According to PET-OMat-S (machine-learned potential), LaPtPdIn in R3m (remark: without LO-TO splitting) has a highest phonon wavenumber at q = 0 (without LO–TO splitting) of 164 cm^-1.